Compound & Symmetry & Case & Method & Remark & Defect formation energy [eV] \\
\hline
BeSnAsP & I212121 & neutral Sn vacancy, Sn-rich & DFT-r2SCAN & ends as As on Sn's site beside a vacancy of As & 2.11 \\
V4CP2 & P-62m & neutral P vacancy, site 1b at 0 0 0.5, P-rich & DFT-r2SCAN & - & 1.90 \\
CaCrF5 & C2/c & neutral Ca vacancy, Ca-rich & r2SCAN+U & - & 11.57 \\
ScZr6Co2 & Immm & neutral Sc vacancy, site 2a at 0 0 0, Sc-rich & DFT-r2SCAN & - & 1.06 \\
V2WO8 & Cm & neutral V vacancy, site 2a at 0.38 0 0.21, V-rich & DFT-r2SCAN & - & 11.13 \\
orthorhombic nickel monogermanide & Pnma, No. 62 & neutral missing Ge atom, Ge-rich & DFT-r2SCAN & - & 1.76 \\
Mg2GeSiN4 & Pmn21 & neutral Si vacancy, Si-rich & DFT-r2SCAN & ends as another defect, in which one N atom has moved into the empty site & 9.92 \\
BaSn₂S₅ & Pccn, No. 56 & neutral missing S atom, site 8e at 0.07 0.14 0.44, S-rich & r2SCAN+rVV10 & - & 1.50 \\
Ti₇TaC₈ & Fm-3m, No. 225 & neutral missing C atom, site 8c at 0.25 0.25 0.25, C-rich & DFT-r2SCAN & - & 0.56 \\
lammerite (cupric arsenate) & - & neutral missing Cu atom, site 2a at 0 0 0, Cu-rich & DFT-r2SCAN & - & 3.70 \\
tetragonal lead monoxide & - & neutral missing O atom, O-rich & r2SCAN+rVV10 & - & 3.82 \\
LaNiSi & I41md & neutral Ni vacancy, Ni-rich & DFT-r2SCAN & - & 1.16 \\
Pt2Al3 & P-3m1 & neutral Al vacancy, site 1a at 0 0 0, Al-rich & DFT-r2SCAN & - & 2.45 \\
ordered Sb₂Se₁.₅S₁.₅ & P2₁/m, No. 11 & neutral missing Sb atom, site 2e at 0.68 0.25 0.53, Sb-rich & r2SCAN+rVV10 & - & 2.23 \\
Heusler ScNi2Sn & Fm-3m & neutral Ni vacancy, Ni-rich & DFT-r2SCAN & - & 0.10 \\
cubic TiS2 & Fd-3m & neutral S vacancy, S-rich & DFT-r2SCAN & - & 1.26 \\
BaCo2(P2O7)2 & P-1 & neutral O vacancy, site 2i at 0.44 0.02 0.22, O-rich & r2SCAN+U & - & 1.52 \\
ordered Hf₀.₇₅Ti₀.₂₅O₂ & P-1, No. 2 & neutral missing O atom, site 2i at 0.44 0.16 0.83, O-rich & DFT-r2SCAN & - & 5.80 \\
ZrMnSi & Pnma, No. 62 & neutral missing Mn atom, Mn-rich & DFT-r2SCAN & - & 2.32 \\
Na₄B₂O₅ & C2/c, No. 15 & neutral missing O atom, site 4e at 0 0.43 0.25, O-rich & DFT-r2SCAN & - & 6.10 \\
Sr₂Bi₂O₂Se₃ & C2/m, No. 12 & neutral missing O atom, O-rich & DFT-r2SCAN & - & 3.86 \\
Pb₁₅TiO₁₇ & Pmm2, No. 25 & neutral missing O atom, site 2g at 0 0.19 0.78, O-rich & r2SCAN+rVV10 & - & 3.77 \\
scheelite-type strontium molybdate(VI) & I4₁/a, No. 88 & neutral missing O atom, O-rich & DFT-r2SCAN & - & 5.39 \\
olivine lithium tetrabromozincate & - & neutral missing Br atom, site 4c at 0.41 0.25 0.72, Br-rich & DFT-r2SCAN & - & 3.36 \\